Computed values

Compound  Space group  Functional  Remark  Formation energy [eV/atom]  expt.
TaReS3Te  P3m1  rVV10  -  -0.5  -
MgCd3Zn2O6  P3m1  DFT (PBEsol)  -  -1.4  -
calcio-olivine (dicalcium silicate)  -  DFT-LDA  -  -3.5  formation enthalpy = -554 kcal/mol, or -3.432 eV/atom (γ, 298 K)
tetragonal CaMgZn2Al  I-4m2  r2SCAN+D3(BJ)-ATM  -  -0.2  -
monoclinic Pb5Si3  Cm  PET-OMAD-S (machine-learned potential)  -  0.4  -
trigonal TiNb3Mo2C3  P3m1  HSE06 hybrid DFT  doubtful: it includes the strain energy of another functional's geometry  -0.5  -
orthorhombic Mg2Cd2HgTe5  Imm2  r2SCAN+SOC  doubtful: it includes the strain energy of another functional's geometry  -0.7  -
hexagonal SrMgNI  P-6m2  r2SCAN meta-GGA  -  -1.1  -
YTiN  P4/nmm  MACE-MPA-0 (machine-learned potential)  -  -1.1  -
V3N  P6322  HSE06 hybrid DFT  -  -0.8  -
rhombohedral LiCaSeCl  R3m  r2SCAN meta-GGA  -  -1.9  -
orthorhombic RbK3Cu4O4  Imm2  HSE06 hybrid DFT  -  -1.0  -
tetragonal LiAgGa2Te4  I-4  MS2  doubtful: it includes the strain energy of another functional's geometry  -0.4  -
orthorhombic MoPt  Pmma  r2SCAN meta-GGA  -  -0.4  -
hexagonal RbBC  P63/mmc  DFT (PBEsol)  -  0.4  -
In2Sc3P4N  Cm  DFT (PBEsol)  -  -0.8  -
cubic Rb2LiMoF6  Fm-3m  HSE06 hybrid DFT  -  -2.8  -
orthorhombic Y2ScInN4  Pmmm  MACE-MPA-0 (machine-learned potential)  -  -1.2  -
triclinic Zn2SnSiBiAs3  P1  HSE06 hybrid DFT  -  -0.1  -
ZrTiZn4  F-43m  r2SCAN+rVV10  -  -0.3  -
hexagonal NaRbTe  P-62m  r2SCAN meta-GGA  -  -1.0  -
triclinic CsSeO4  P-1  OFR2  doubtful: it relaxed to a cell whose proportions differ from the given one's by over 8%  -1.0  -
CrAu5  Cmmm  r2SCAN-L  doubtful: it includes the strain energy of another functional's geometry  0.0  -
K2CaH3F  Immm  DFT-LDA  -  -1.1  -